First-principles data

HISS gives a vacancy on a Mo site near the interface of amorphous HfO₂ on monolayer MoS₂ (3.0 Å from interface 1 on the monolayer MoS₂ side, 6-fold S-coordinated site) (remark: one site in one model; one charge is only metastable; the carrier is trapped on other atoms nearby; not converged with the cell's size; the same calculation in HSE06 missed its lab check) a defect level (-2/-3) above the valence band edge of monolayer MoS₂ of 2.19 eV.